{"compound": "amorphous InGaZnO4 cooled from the melt at 270 K/ps", "system": "O atom (bonded to 2 In and 2 Zn; 2.88 Å from the defect) at an O vacancy (charge 0; the missing O was bonded to 1 In, 1 Ga and 2 Zn; nearest metals Zn at 1.8 Å, Ga at 1.9 Å, In at 2.0 Å, Zn at 2.5 Å and Zn at 3.7 Å)", "method": "HSE06 on r2SCAN geometries", "remark": "such values missed their lab check; a learned potential made the glass", "oxygen-17 quadrupolar coupling C_Q [MHz]": 2.05}
{"compound": "β-Si3N4(0001) covered with NH2 (6.0 nm⁻²) and NH (6.0 nm⁻²)", "system": "gain peak (mostly the N-H stretch of weakly hydrogen-bonded NH bonded to two Si) in the infrared difference spectrum (after less before, reacting groups only, field normal to the surface, 20 cm-1 line width) of the step N-H* + MoF6 → N-MoF5* + HF, in-plane cell area of 1.5 nm²", "method": "r2SCAN+rVV10", "remark": "such values missed their lab check in r2SCAN+rVV10; the product may have lower forms", "harmonic normal-mode frequency [cm⁻¹]": 3452}